DFT results

* W2Co3Ni3 (space group R32): PBEsol calculated band gap 0.0 eV
* KAg₃ZrSe₂S₂ (space group Cmm2): r²SCAN0 calculated band gap 3.0 eV
* Ca5BiPO2 (space group Cm): HSE06 calculated band gap 2.1 eV
* C₆H₁₈N₈O₆S₂ (space group P-1), (001)-plane biaxial strain: -2.4%: r²SCAN+D3(BJ) calculated band gap 3.3 eV
* Pb3Sn3SSe5 (space group P3m1): HSE06 calculated band gap 0.4 eV
* SnSi₃S₈ (space group C2): revTPSS calculated band gap 2.6 eV
* Sc₅Hf₃N₈ (space group R-3m): r²SCAN calculated band gap 0.0 eV
* Mg₃S₂Te (space group P-3m1), uniaxial strain ε = -3% along [11-20]: PBEsol calculated band gap 0.0 eV